Simulation summary

crystal & functional & electron band mass [m_0] \\
\hline
pyrochlore In$_2$Si$_2$O$_7$ & r²SCAN & 0.30 \\